Calculated properties

We ran HSE06, on the structure from r2SCAN, of the electrons alone, at long wavelengths on CaYO2(O2) in Cm and found that its birefringence is 0.179 and its refractive index is 1.790. We ran PBEsol+U, of the electrons alone, at long wavelengths on Sr₂PaO₄ in Pbam, #55 and found that its birefringence is 0.059 and its refractive index is 2.022.